[r2SCAN+rVV10] ThHTeI [R3m]: specific isochoric heat capacity cv at T = 298 K = 0.164 J g⁻¹ K⁻¹
[r²SCAN] Na5Gd4Si4O16F [I-4]: specific isochoric heat capacity cv at T = 298 K = 0.493 J g⁻¹ K⁻¹
[r²SCAN] K2Ca(SO4)2·H2O [P21/m]: specific isochoric heat capacity cv at T = 298 K = 0.783 J g⁻¹ K⁻¹
[r2SCAN+rVV10] CrPTeS3 [C2/m]: specific isochoric heat capacity cv at T = 298 K = 0.423 J g⁻¹ K⁻¹
[r²SCAN] YCuMgSe3 (yttrium copper magnesium selenide) [P21/m]: specific isochoric heat capacity cv at T = 298 K = 0.345 J g⁻¹ K⁻¹
[r2SCAN+rVV10] Hf2ZrS6 (hafnium zirconium sulfide) [C2/m]: specific isochoric heat capacity cv at T = 298 K = 0.316 J g⁻¹ K⁻¹
[r²SCAN] CoScTe [F-43m]: specific isochoric heat capacity cv at T = 298 K = 0.300 J g⁻¹ K⁻¹
[r²SCAN] Ca2GeO4 [Fddd]: specific isochoric heat capacity cv at T = 298 K = 0.622 J g⁻¹ K⁻¹
[r²SCAN] KLiPO3F·H2O [P21/c]: specific isochoric heat capacity cv at T = 298 K = 0.958 J g⁻¹ K⁻¹
[r²SCAN] Na5ErMo4O16 (sodium erbium molybdenum oxide) [I41/a]: specific isochoric heat capacity cv at T = 298 K = 0.540 J g⁻¹ K⁻¹
[r²SCAN] KUO3I [P21/m]: specific isochoric heat capacity cv at T = 298 K = 0.281 J g⁻¹ K⁻¹
[r²SCAN] BiMnS2Br [C2/m]: specific isochoric heat capacity cv at T = 298 K = 0.289 J g⁻¹ K⁻¹
[r2SCAN+U] Li2VSiO5 [P4/nmm]: specific isochoric heat capacity cv at T = 298 K = 0.886 J g⁻¹ K⁻¹
[r²SCAN] Li2Cu3(SeO3)2(SeO4)2 [C2/c]: specific isochoric heat capacity cv at T = 298 K = 0.571 J g⁻¹ K⁻¹
[r2SCAN+U+rVV10] CsMn4Cl9 [I41/a]: specific isochoric heat capacity cv at T = 298 K = 0.493 J g⁻¹ K⁻¹
[r²SCAN] Cu3TaTeS3 [R3m]: specific isochoric heat capacity cv at T = 298 K = 0.308 J g⁻¹ K⁻¹
[r2SCAN+U] Cs2NiF6 (cesium nickel fluoride) [Fm-3m]: specific isochoric heat capacity cv at T = 298 K = 0.429 J g⁻¹ K⁻¹
[r²SCAN] Mg3SeO6 [R-3]: specific isochoric heat capacity cv at T = 298 K = 0.708 J g⁻¹ K⁻¹
[r2SCAN+rVV10] CdZnTe2 [P3m1]: specific isochoric heat capacity cv at T = 298 K = 0.224 J g⁻¹ K⁻¹
[r²SCAN] Rb3CoO2 (rubidium cobalt oxide) [Pnma]: specific isochoric heat capacity cv at T = 298 K = 0.392 J g⁻¹ K⁻¹
[r2SCAN+U+rVV10] W2NCl8 [P-1]: specific isochoric heat capacity cv at T = 298 K = 0.369 J g⁻¹ K⁻¹
[r2SCAN+rVV10] Sr2CaSnSe4 (strontium calcium tin selenide) [P2/m]: specific isochoric heat capacity cv at T = 298 K = 0.298 J g⁻¹ K⁻¹
[r2SCAN+U+rVV10] α-VTeO4: specific isochoric heat capacity cv at T = 298 K = 0.454 J g⁻¹ K⁻¹
[r²SCAN] Ca4Al6O13 (calcium aluminum oxide) [I-43m]: specific isochoric heat capacity cv at T = 298 K = 0.751 J g⁻¹ K⁻¹